| Compound | Symmetry | System | Method | Remark | Result |
|---|---|---|---|---|---|
| ZrTa$_{3}$N$_{4}$ | R$\bar{3}$m | P = 2 GPa | DFT-LDA | - | density of states within about 0.2 eV of the Fermi energy 0.413 states/eV per atom |
| TaMo | R$\bar{3}$m | (0001) plane strained biaxially by +4.5%, remaining dimensions unchanged | rev-vdW-DF2 | - | density of states within about 0.2 eV of the Fermi energy 0.883 states/eV per atom; strain energy per atom 94.68 meV/atom; average of the two in-plane principal stresses (tension taken as positive) 18.28 GPa |
| Bi$_{2}$NbTe$_{3}$ | P$\bar{3}$m1 | - | rev-vdW-DF2 | doubtful: it relaxed to a cell whose proportions differ from the given one's by over 8% | density of states within about 0.2 eV of the Fermi energy 1.375 states/eV per atom; C11 67.07 GPa; C12 61.23 GPa; C13 48.65 GPa; C33 44.98 GPa; C44 -47.26 GPa |
| RbScRu$_{2}$O$_{6}$ | I$\bar{4}$2m | - | r2SCAN meta-GGA | - | density of states within about 0.2 eV of the Fermi energy 0.523 states/eV per atom |
| LaPd$_{2}$Al$_{3}$ | P6/mmm | - | GGA-PBEsol | - | density of states within about 0.2 eV of the Fermi energy 0.468 states/eV per atom; VRH shear modulus G 57.82 GPa; isotropic Young's modulus in the Voigt–Reuss–Hill (VRH) scheme 148.6 GPa; C11 180.5 GPa; C12 68.27 GPa; C13 83.00 GPa |
| PTaC$_{2}$ | P3m1 | - | optB88-vdW | - | density of states within about 0.2 eV of the Fermi energy 0.257 states/eV per atom |
| InBi | F$\bar{4}$3m | - | GGA-PBEsol | doubtful | density of states within about 0.2 eV of the Fermi energy 0.099 states/eV per atom; structural energy difference relative to the P4/nmm form 65.67 meV/atom |
| Ba$_{4}$Bi$_{2}$PN | Amm2 | - | LDA+SOC | doubtful | density of states within about 0.2 eV of the Fermi energy 0.482 states/eV per atom |
| AgIn | C2/m | -1.2% equibiaxial strain in (001) | GGA-PBEsol | - | density of states within about 0.2 eV of the Fermi energy 0.306 states/eV per atom; mean Fermi speed 12.31 10⁵ m/s; strain energy per atom 2.240 meV/atom; average of the two in-plane principal stresses (tension taken as positive) -1.542 GPa |
| PdNiGe2 | P21/m | +1.5% biaxial strain in the (010) plane | GGA-PBE | - | density of states within about 0.2 eV of the Fermi energy 0.357 states/eV per atom; strain energy per atom 1.798 meV/atom; average of the two in-plane principal stresses (tension taken as positive) 1.052 GPa |
| V$_{3}$MoO$_{6}$ | R3 | - | r2SCAN meta-GGA | doubtful | density of states within about 0.2 eV of the Fermi energy 0.479 states/eV per atom; spin polarization near the Fermi level 96.84 %; maximum local spin moment 1.898 μ_B |
| LaMnRuSi$_{2}$ | I$\bar{4}$m2 | under uniaxial strain of +3% in the [100] direction, other dimensions fixed | r2SCAN meta-GGA | - | density of states within about 0.2 eV of the Fermi energy 0.324 states/eV per atom; spin polarization near the Fermi level 23.25 %; maximum local spin moment 3.167 μ_B |